Simulation summary

Calculations on Ge2La2Pb (space group P4/mbm) with revTPSS (remark: doubtful: it includes the strain energy of another functional's geometry) yield a formation enthalpy of -0.8 eV per atom.
Calculations on a (010) film of SrNiF4 (about 7 Å thick (on the ordered crystal's own axes), with H for the outermost F) with r²SCAN yield an ionization potential (IP) of 5.7 eV.
Calculations on Sc2Zr2Ag (space group I4/mmm) with r2SCAN+D3(BJ) yield a theoretical band gap of 0.0 eV.
Calculations on an O6SnSrTe(11-20) slab (space group P312) (film thickness 8.0 Å) with SCAN+rVV10 yield an ionization potential (IP) of 7.1 eV.
With vdW-DF-C09, we obtain for a nanosheet of AsGaSiTe (space group P3m1) (layer count 2) (remark: doubtful) a CBM depth below vacuum of 4.5 eV.
Calculations on Al2Co6NbRh6Ta (space group Imm2) with r2SCAN+rVV10 yield an atomic volume of 13 Å3/atom.
Calculations on a GaHf5Mn4(110) slab (space group P4/mmm) (film thickness 8.9 Å) with MACE-MPA-0 (machine-learned potential) yield a surface energy σ of 1.9 J/m².
With HISS, we obtain for a CuO8P2Sr2(001) slab (space group C2/m) (film thickness 12.6 Å) (remark: not the ground state) a largest local spin magnetic moment μ_spin of 0.796 μB.
Calculations on a hexagonal AlGdPd(10-10) slab (film thickness 12.4 Å) with r²SCAN yield a net magnetic moment μ of 2.5 μ_B/atom.
With GGA-PBEsol, we obtain for a neutral Zn-on-Nb antisite (site 2 of 5) in Nb14WZn (space group P4/mmm) (32-atom cell, from the pure elements) a ΔEf of -0.1 eV.
Calculations on Pb substituting for Ga (site 2 of 2) in BaGa4O7 (space group Pmn21) (1 in 16) with r²SCAN yield a total spin moment per cell of 1 μB and a largest local spin magnetic moment μ_spin of 0.303 μB.
With HSE, we obtain for Ni substituting for Hg in Cu2HgSnTe4 (space group I-42m) (1 in 4) (remark: doubtful) a substitutional energy of 1.1 eV.